With PBEsol ΔSCF on r2SCAN+rVV10 geometries, we obtain for a surface Hf atom (bonded to 6 O, and to Cl of the adsorbate; 1.8 Å below the adsorbate-free surface's top heavy atom; one of 2 alike) beside intact adsorbed InCl3 on OH-terminated m-HfO$_2$($\bar{1}$11) (terminal OH: 2.3 nm⁻², bridging OH: 2.3 nm⁻²) (areal coverage of 0.76 per square nanometer) (remark: its lab check passed, but had no case like this; its calibration, in a metal, may not carry over; less sure for a transition metal in a compound) a Hf 4f7/2 binding energy (referenced to the vacuum level of the adsorbate-free surface, calibrated to one measured line) of 21.06 eV.
Calculations on a Hf atom (in C12H28HfO4; bonded to 4 O, and to O of the surface) of reacted Hf(OiPr)4 (split into C9H21HfO3 (on O) and C3H7O (on Si)) on am-SiO$_2$ with a surface concentration of 4.1 Si-CH$_3$ moieties per nm² (areal coverage of 0.34 per square nanometer) with HSE06 ΔSCF on r2SCAN+rVV10 geometries (remark: its lab check passed, but had no case like this; one small patch, and a learned potential made the glass; its calibration, in a metal, may not carry over; other products may be lower; less sure for a transition metal in a compound) yield a Hf 4f7/2 binding energy (referenced to the vacuum level of the adsorbate-free surface, calibrated to one measured line) of 21.26 eV.